Simulation summary

formula, space group, case, functional, average DOS within approximately ±0.4 eV of the Fermi level [states/eV per atom]
tetragonal Ca2Pt4Zn3Sn, #115, "substitutional aluminum impurity at the zinc site (AlZn) (5-fold site), 1 in every 12 substituted", HSE06, 0.284